Simulation summary

compound & space group & functional & formation energy [eV per atom] \\
\hline
K2TlPO4 & No. 121 & HSE06 & -2.0 \\